First-principles data

We ran r²SCAN+rVV10 with HSE06 band edges on I-42m Cu2HgSiTe4(110) with a R-3m KSmS2(10-14) overlayer (remark: 4f levels left out) and found that its VBO (film relative to the substrate) is -1.21 eV and its CBO (film relative to the substrate) is 1.19 eV.

We ran r²SCAN+rVV10 on P41212 SiO2(101) covered by Fm-3m Al(111) and found that its shortest film–substrate distance is 1.96 Å and its interfacial dipole shift is -2.40 eV.

We ran revTPSS on Cr4Mn3AlB16 (P3m1) and found that its E_f is -0.33 eV atom⁻¹.

We ran r²SCAN+rVV10 on Im-3m Ta(110) on Fm-3m CdF2(110), fit 2 (remark: this method failed a lab check: work of separation) and found that its work of separation is 2.48 J/m².

When P21/m HfTe3(10-1) deposited on Pnma MoO3(100) is calculated with r²SCAN+rVV10 with HSE06 band edges (remark: this method failed a lab check: a barrier's change between two metals on one substrate), the barrier height Φ_Bn is 0.269 eV and the barrier height Φ_Bp is 2.93 eV.

When an InxGa1−xAs (x = 0.625)/In0.25Al0.75As0.5625Sb0.4375 heterostructure grown on InP(001) is calculated with HSE06 with spin–orbit coupling, the CBO (second layer relative to the first layer) is 1.04 eV, the VBO (first layer relative to the second layer) is -0.0922 eV, the calculated E_g(first layer) is 0.536 eV and the calculated E_g(second layer) is 1.49 eV.

When Sc4CN3 (P4/mmm) is calculated with DFT-r2SCAN, the bulk modulus B_0 is 196 GPa.

When P63mc CdS(0001)A covered by P63/mmc Nb2GaC(0001) is calculated with r²SCAN+rVV10 (remark: this method failed a lab check: work of separation), the work of separation is 3.10 J/m².

When a TaSi3 gate on amorphous ZrO2 is calculated with r²SCAN with HSE06 band edges (remark: a learned potential made the glass; doubtful), the barrier height Φ_Bp is 3.90 eV.

We ran DFT-r2SCAN on a WSi gate on amorphous Al2O3 (remark: a learned potential made the glass) and found that its electrode work function (WF) after interface cleavage is 4.68 eV and its unrelaxed W_sep is 1.25 J/m².

We ran r²SCAN+rVV10 with HSE06 band edges on Pnna GeAsSe(001) with a P63mc CdSe(11-20) overlayer and found that its VBO (film relative to the substrate) is -0.0266 eV and its CBO (film relative to the substrate) is -0.847 eV.

When Cr7C3 (P63mc) is calculated with DFT-r2SCAN, the net magnetic moment μ is 0.06 Bohr magnetons per atom.